{"formula": "perovskite BaZrO₃ with 1 Zn_Zr and 2 Nb_Zr substitutions in 8 formula units", "case": "lowest-energy configuration found, zero stress, SG P4/m, pseudocubic a ≤ b ≤ c, single-domain, 0 K, strain held fixed", "xc": "DFT-LDA", "remark": "not checked against measurements", "εr along c between E = −1 and +1 MV/cm": 63.3, "field-induced polarization at 1 MV/cm along the c axis [μC/cm2]": 5.52, "stored energy density at 1 MV/cm along the c axis [J/cm³]": 2.69}
{"formula": "gas-phase ion-pair formation e⁻ + MnCp(CO)2(N2) → MnCp(CO)2⁻ + N2⁺ + e⁻", "xc": "B2GP-PLYP-D3(BJ)//ωB97X-D3(BJ)", "remark": "not checked against measurements; the double hybrid and the other functionals disagree; spin-contaminated", "Eth (thermochemical, 0 K) [eV]": 16.47}
{"formula": "unmodified iridium (111)", "case": "ordered monolayer of the phosphonic acid C8H19O3P (R-PO(OH)2 → RPO3* + H2, R = octyl), packing density 3.93 molecules/nm², 1 per supercell", "xc": "BEEF-vdW on rev-vdW-DF2 geometries", "remark": "this kind of calculation missed its lab check; such changes were mostly too negative", "work function shift ΔΦ on coating [eV]": -1.49}
{"formula": "α-cristobalite SiO2(101) with 4.9 NH2 per nm²", "case": "etch step (*O)3SiF + HF(g) → (*O)2SiF2 + *OH (HF breaking the Si-O back bond, with a neighbouring group of the surface as the proton's relay), 1.63 nm² cell", "xc": "r²SCAN+rVV10", "remark": "the surface is metastable, as it has a lower form; charges from the smooth valence density", "sum of the Bader charges of the atoms from the gas phase (products adsorbed) [e]": -0.36}
{"formula": "Si(100)-(2×1), with one OH and one H on each dimer, and every OH on the same side of the row", "case": "reaction O-H* + Si2Cl6 → O-Si(SiCl3)Cl2* + HCl (first ligand exchange; SiCl3 = trichlorosilyl), 1.18 nm² cell", "xc": "rev-vdW-DF2//r²SCAN+rVV10", "remark": "not checked against measurements", "initial-state adsorption energy ΔE_ads (negative if energetically favourable) [eV]": -0.63, "reaction energy from separated reactants to separated products [eV]": -0.64, "reaction energy from isolated reactants to adsorbed products (before desorption) [eV]": -0.77, "desorption energy E_des of the gaseous product [eV]": 0.14}
{"formula": "decomposition of *RhH(CO)₄ to *RhH(CO)₃ and *CO on NH-modified Rh(111) (NH coverage 6.0 nm⁻²)", "case": "supercell area of 1.01 nm²", "xc": "harmonic transition-state theory on optB88-vdW//rev-vdW-DF2", "remark": "the same calculation in rev-vdW-DF2 missed its lab check on clean surfaces' barriers; a bond is so stretched that an adsorbate may be little more than its pieces; the layer rearranges into a higher form than its reference, and a lower one may exist; an adsorbed state may be short-lived; it may split as it lands; no saddle, as the path falls straight to the products; may be too fast, as any rise to the separated fragments isn't counted", "log₁₀ of the forward rate constant kf (s⁻¹) at 200 °C": 12.5, "log₁₀ of the forward rate constant kf (s⁻¹) at 300 °C": 12.5, "log₁₀ of the forward rate constant kf (s⁻¹) at 400 °C": 12.6}
{"formula": "the reaction W(CH3)(CH)* → W(CH3)* + CH* on W(110)", "xc": "harmonic transition-state theory on rev-vdW-DF2", "remark": "this method missed its lab check on barriers", "log₁₀ of the forward rate constant kf (s⁻¹) at 200 °C": 4.5, "log₁₀ of the forward rate constant kf (s⁻¹) at 300 °C": 6.3, "log₁₀ of the forward rate constant kf (s⁻¹) at 400 °C": 7.5, "log10 of the reverse rate constant in s⁻¹ at 300 °C, per site at unit coverages": 6.1}
{"formula": "M-phase (P21/c) ZrO₂ (001) film with 6 layers of metal ions and vacuum on both sides", "case": "2×1 cell, bare, 2 Dy and 1 V_O per 54 Å² cell with Dy substituted for Zr, dopants in the middle layers", "xc": "r²SCAN+rVV10", "remark": "not checked against measurements; includes the doped film's leaving its phase", "Dy incorporation energy per Dy (bixbyite Dy₂O₃ in, monoclinic ZrO₂ out) [eV per Dy]": 0.137, "doping-induced change in vacuum-level offset (absolute value) [eV]": 0.04}